First-principles data

With r²SCAN, we obtain for tetragonal TlCuHg2Te4 (I-42m) a magnetization M of 0.00 μ_B/atom. With r²SCAN, we obtain for L10 CrPt a magnetization M of 0.00 μ_B/atom. With r2SCAN+rVV10, we obtain for monoclinic BiAs3Te6 (Cm) an enthalpy of formation of -0.05 eV/atom. With r²SCAN, we obtain for monoclinic ZnIn3SnN5 (Cm) a volume per atom of 14.8 Å3/atom. With r²SCAN, we obtain for orthorhombic V2BeB2 (Immm) an enthalpy of formation of -0.70 eV/atom. Calculations on orthorhombic Li3ZnAlS4 (Pna21) with r2SCANh yield a calculated direct gap E_g^dir of 4.77 eV, a density ρ of 2.44 g/cm^3 and a formation energy with respect to competing phases of 31 meV/atom. With r²SCAN, we obtain for tetragonal Hg2Cd (I4/mmm) a density ρ of 11.92 g/cm^3, a formation energy with respect to competing phases of 8 meV/atom, an E_coh of 0.66 eV/atom and a total DOS at the Fermi energy of 0.28 per eV per atom. Calculations on triclinic Na2As2Se3S (P1) with r²SCAN yield an enthalpy of formation of -0.65 eV/atom.